Computed values

Calculations on Ti on Si's site in β-Si3N4 (space group P63/m) (charge -2, spin 1, about Cs symmetry, nucleus: N with 3 Si at 1.72 to 1.76 Å, 3.25 Å from the atom with the most spin) with PBEsol on HSE06 geometries yield an isotropic hyperfine parameter A_iso of ¹⁴N of 5.07 MHz, a ¹⁴N dipolar HFCC A_dip (A∥ = A_iso + 2A_dip) of 0.38 MHz, a ¹⁴N nuclear quadrupole coupling constant of -2.12 MHz and a local spin population from Voronoi analysis of 0.026 electrons.